Computed values

formula  symmetry  theory  result  experiment
LiMgGaH6  P1  PBEsol  ρ_calc 1.92 g/cm^3  -
CsLiMgI4  I222  r2SCAN  ρ_calc 3.49 g/cm^3; decomposition energy ΔEd (compound minus competing phases) 8 meV atom⁻¹; atomization energy per atom 2.73 eV per atom  -
SrCO3  R32  r2SCAN  ρ_calc 3.38 g/cm^3; decomposition energy ΔEd (compound minus competing phases) 58 meV atom⁻¹  SrCO3 (Pnma): density 3.7 g/cm³ (288 to 298 K)
Y3Np2Au2In4  Pbam  r2SCAN  ρ_calc 9.48 g/cm^3; decomposition energy ΔEd (compound minus competing phases) -5 meV atom⁻¹; atomization energy per atom 4.08 eV per atom; density of states at the Fermi level 0.49 per eV per atom  -